Computed values

TiZrPb₂O₆ in R3m, rhombohedral, Ce replacing Zr by HSE06 (remark: this charge state isn't settled) -> Ce–O nearest-neighbour bond length for charge -2 2.19 Å, Δr(Ce) from the lattice site, q = -2 0.13 Å